Computed values

α-AlF₃(01-12) with an added AlF₃ monomer, ligand transfer F* + Al(CH3)3 → CH3* + AlF(CH3)2, which hands CH3 to the added Al atom (originally bonded to 5 F), in-plane supercell area: 1.92 nm2 / transition-state theory on rev-vdW-DF2//r2SCAN+rVV10 (remark: r2SCAN+rVV10 missed its lab check on barriers; a higher saddle may lie on the way; much of the barrier may be the way back from a partly reacted state; the barrier may be largely the molecule's release from another site; the products lie above the transition state) / log10 of the reaction rate per free site (s⁻¹) from the gas at 1 Torr and 350 °C 1.3 / log10 k (k in s⁻¹) at 150 °C, starting from the adsorbed state -1.7 / log10 k (k in s⁻¹) at 250 °C, starting from the adsorbed state 1.4 / log10 k (k in s⁻¹) at 350 °C, starting from the adsorbed state 3.5